First-principles data

At the r2SCAN+rVV10 level, the reaction Si-O + HCl → Si-Cl + H-O of one molecule with one Si-O bond in glassy SiO2 of low density (bond with the minimum transition-state energy among those sampled) (remark: barely checked against measurements; the glass is a bond-switching model; probably about 0.2 eV too low, to judge by coupled cluster on molecules; the attacked bond doesn't fully break) shows an activation barrier (from the molecule's lowest state beside the bond) of 0.95 eV. According to HSE, the Sn(Hf)-Lu(Hf) complex in m-HfO2 (charge +1, spin 1, about C1 symmetry, nucleus: O with 3 Hf at 2.03 to 2.16 Å, 2.79 Å from the atom with the most spin) has an isotropic ¹⁷O hyperfine coupling a of -3.70 MHz, an axial ¹⁷O hyperfine coupling b (A∥ = a + 2b) of -4.25 MHz, a quadrupole coupling eQVzz/h of ¹⁷O of -1.21 MHz, a field-gradient asymmetry η of 0.55, a net spin on the atom (in its Voronoi cell) of 0.048 electrons and a net s spin on the atom (in its PAW sphere) of 0.001 electrons. At the r2SCAN+rVV10//rev-vdW-DF2 level, CH3O adsorbed on Ru(0001) precovered with 1.9 (MeCp) per nm² (1.59 nm² cell) (remark: the same calculation in rev-vdW-DF2 missed its lab check on clean surfaces) shows a formation energy (against CH4(g), H2O(g) and H2(g)) of 0.43 eV.